DFT results

Calculations on ordered Zr0.25Hf0.75O2 (C222) (under biaxial strain of +2% in the (010) plane) with PET-OMat-S+D3(BJ) (machine-learned potential) yield a volume of 14.3 Å³ per atom.

Calculations on ordered Ta0.5Nb0.5P (P3m1) with PET-OMat-S (machine-learned potential) yield a volume of 19.3 Å³ per atom.

Calculations on FeNiBAs (Pm) (at p = 6 GPa) with DFT-PBEsol yield a volume of 10.6 Å³ per atom.

With EAM (force field), we obtain for CoNiAl2 (P4/mmm) (under biaxial strain of -2.4% in the (110) plane) a volume of 14.2 Å³ per atom.

Calculations on TaNbS5 (Pmn2_1) with MACE-MPA-0+D3(BJ) (machine-learned potential) (remark: doubtful: it relaxed to a cell whose proportions differ from the given one's by over 8%) yield a volume of 28.2 Å³ per atom.

Calculations on InB5P2Sb4 (P3m1) with DFT-r2SCAN yield a volume of 18.2 Å³ per atom.

With rev-vdW-DF2, we obtain for Al2B4N5P (P3m1) (at p = 6 GPa) a volume of 10.1 Å³ per atom.

Calculations on GaCu2Zn (P4/mmm) with optB86b-vdW yield a volume of 13.1 Å³ per atom.